Simulation summary

At the r²SCAN level, orthorhombic Cu2PSn (space group Pmmn) shows a field gradient Vzz (Cu) of 2.20 ×10²¹ V/m², a field gradient's asymmetry (Cu) of 0.96, a quadrupole coupling size (Cu) of 11.7 MHz, a highest NQR line (Cu) of 6.71 MHz, a field gradient Vzz (Sn) of 6.42 ×10²¹ V/m² and a field gradient's asymmetry (Sn) of 0.67.

According to r²SCAN, tetragonal BiMgPt5 (space group P4/mmm) has a field gradient Vzz (Mg) of -0.22 ×10²¹ V/m², a field gradient's asymmetry (Mg) of 0.00, a quadrupole coupling size (Mg) of 1.04 MHz, a highest NQR line (Mg) of 0.312 MHz, a field gradient Vzz (Bi) of -10.3 ×10²¹ V/m² and a field gradient's asymmetry (Bi) of 0.00.

At the r²SCAN level, tetragonal CuNiRhTa (space group I-4m2) shows a field gradient Vzz (Ta) of -4.57 ×10²¹ V/m², a field gradient's asymmetry (Ta) of 0.00, a quadrupole coupling size (Ta) of 350 MHz, a highest NQR line (Ta) of 75.0 MHz, a field gradient Vzz (Ni) of 0.85 ×10²¹ V/m² and a field gradient's asymmetry (Ni) of 0.00.

According to r²SCAN, monoclinic Cr2Li3PaSe6 (space group C2/m) has a field gradient Vzz (Cr) of -0.27 ×10²¹ V/m², a field gradient's asymmetry (Cr) of 0.42, a quadrupole coupling size (Cr) of 0.993 MHz and a highest NQR line (Cr) of 0.511 MHz.

At the r²SCAN level, tetragonal BaCeF8K2 (space group I-4m2) shows a field gradient Vzz (Ba) of -4.44 ×10²¹ V/m², a field gradient's asymmetry (Ba) of 0.00, a quadrupole coupling size (Ba) of 25.4 MHz, a highest NQR line (Ba) of 12.7 MHz, a field gradient Vzz (Ce) of -0.29 ×10²¹ V/m² and a field gradient's asymmetry (Ce) of 0.00.

According to r²SCAN, K3Li2AlF9 (space group P-3m1) has a field gradient Vzz (Li) of -0.01 ×10²¹ V/m² and a field gradient Vzz (Al) of 0.00 ×10²¹ V/m².

At the r²SCAN level, monoclinic Ac3O8Ru (space group C2/m) shows a field gradient Vzz (Ru) of 14.4 ×10²¹ V/m², a field gradient's asymmetry (Ru) of 0.01, a quadrupole coupling size (Ru) of 160 MHz and a highest NQR line (Ru) of 48.0 MHz.

According to r2SCAN+U, monoclinic Mn2O5W (space group C2/c) has a field gradient Vzz (Mn) of -2.78 ×10²¹ V/m², a field gradient's asymmetry (Mn) of 0.52, a quadrupole coupling size (Mn) of 22.2 MHz, a highest NQR line (Mn) of 6.35 MHz, a field gradient Vzz (W) of 38.8 ×10²¹ V/m² and a field gradient's asymmetry (W) of 0.07.

According to r²SCAN, tetragonal HfSn2Zr2 (space group P4/mbm) has a field gradient Vzz (Hf) of -1.73 ×10²¹ V/m², a field gradient's asymmetry (Hf) of 0.00, a quadrupole coupling size (Hf) of 141 MHz, a highest NQR line (Hf) of 30.3 MHz, a field gradient Vzz (Zr) of 0.96 ×10²¹ V/m² and a field gradient's asymmetry (Zr) of 0.15.

At the r²SCAN level, tetragonal BaCa2RhSr (space group P4/mmm) shows a field gradient Vzz (Rh) of 1.74 ×10²¹ V/m² and a field gradient's asymmetry (Rh) of 0.00.

At the r²SCAN level, monoclinic Cr3S2Se2 (space group C2/m) shows a field gradient Vzz (Se) of -5.65 ×10²¹ V/m², a field gradient's asymmetry (Se) of 0.27, a field gradient Vzz (S) of 2.23 ×10²¹ V/m², a field gradient's asymmetry (S) of 0.14, a quadrupole coupling size (S) of 3.74 MHz and a highest NQR line (S) of 1.88 MHz.

At the r²SCAN level, LaRhCuGaSn (space group P4/nmm) shows a field gradient Vzz (Cu) of -1.17 ×10²¹ V/m², a field gradient's asymmetry (Cu) of 0.00, a quadrupole coupling size (Cu) of 6.24 MHz, a highest NQR line (Cu) of 3.12 MHz, a field gradient Vzz (Ga) of 6.83 ×10²¹ V/m² and a field gradient's asymmetry (Ga) of 0.00.

According to r²SCAN, tetragonal Au4BiSbSn2 (space group I4/mmm) has a field gradient Vzz (Sn) of 1.34 ×10²¹ V/m², a field gradient's asymmetry (Sn) of 0.00, a field gradient Vzz (Bi) of 12.8 ×10²¹ V/m², a field gradient's asymmetry (Bi) of 0.00, a quadrupole coupling size (Bi) of 131 MHz and a highest NQR line (Bi) of 21.8 MHz.

At the r²SCAN level, hexagonal Mg3PtRh2Zn3 (space group P-62m) shows a field gradient Vzz (Zn) of -5.06 ×10²¹ V/m², a field gradient's asymmetry (Zn) of 0.30, a quadrupole coupling size (Zn) of 14.9 MHz and a highest NQR line (Zn) of 4.40 MHz.

At the r²SCAN level, tetragonal Au4MgSi3Sr2 (space group P-4m2) shows a field gradient Vzz (Sr) of 2.42 ×10²¹ V/m², a field gradient's asymmetry (Sr) of 0.19, a quadrupole coupling size (Sr) of 17.8 MHz, a highest NQR line (Sr) of 2.96 MHz, a field gradient Vzz (Mg) of 0.47 ×10²¹ V/m² and a field gradient's asymmetry (Mg) of 0.00.

At the r²SCAN level, Cu10Hg3Zn2Sn5S20 (space group C2) shows a field gradient Vzz (Zn) of -0.41 ×10²¹ V/m², a field gradient's asymmetry (Zn) of 0.42, a quadrupole coupling size (Zn) of 1.20 MHz and a highest NQR line (Zn) of 0.350 MHz.